Computed values

crystal & case & functional & remark & result \\
\hline
Ta(NMe2)5 adsorbed on TiN(111), with a full layer of O in the places of the next N & associative (non-dissociative) adsorption at 0.68 nm⁻² & rev-vdW-DF2 & partly dissociated, with a bond stretched by over 18%; an idealized termination; a bond of the surface opens & shortest bond from adsorbate N to surface Ti 2.05 Å \\
NH3 adsorbed on fluorinated anatase TiO2(001), with 4.7 terminal F per nm² & associative (non-dissociative) adsorption at 0.78 nm⁻² & r2SCAN+rVV10 & the real surface's reconstruction is left out & shortest bond from adsorbate N to surface Ti 2.19 Å; shortest hydrogen bond (N-H···F, from the adsorbate's H to the acceptor) 2.18 Å; largest change in N-H bond length on adsorption 0.008 Å \\
Ti(NMe2)4 adsorbed on bare Ti(0001) & associative (non-dissociative) adsorption at 0.84 nm⁻² & rev-vdW-DF2 & the program warned about an electronic state; at best metastable, as a reacted form is lower in r2SCAN+rVV10 & shortest bond from adsorbate N to surface Ti 2.15 Å \\
NMe3 adsorbed on bare C54-TiSi2(001) & associative (non-dissociative) adsorption at 0.64 nm⁻² & r2SCAN+rVV10 & the thin slab distorts; the surface is metastable, as it has a lower form & shortest bond from adsorbate N to surface Ti 2.40 Å; largest change in C-N bond length on adsorption 0.030 Å \\
atomic N adsorbed on Al-terminated γ-TiAl(110) & - & rev-vdW-DF2 & - & shortest bond from adsorbate N to surface Ti 1.95 Å; shortest bond from adsorbate N to surface Al 1.96 Å \\
Si-terminated TiSi(210) (lattice constants b < c < a) with adsorbed CH$_{3}$NH$_{2}$ & - & rev-vdW-DF2 & - & shortest bond from adsorbate N to surface Ti 2.25 Å; C-H bond length within the adsorbate 1.10 Å; C-N bond length within the adsorbate 1.48 Å; N-H bond length within the adsorbate 1.02 Å \\
SiN(CH3)2 adsorbed on Si/Ti-terminated Ti5Si3(0001) & - & rev-vdW-DF2 & the program warned about an electronic state & shortest bond from adsorbate N to surface Ti 2.25 Å; shortest bond from adsorbate Si to surface Ti 2.40 Å; shortest bond from adsorbate Si to surface Si 2.74 Å; C-N bond length within the adsorbate 1.48 Å; N-Si bond length within the adsorbate 1.82 Å \\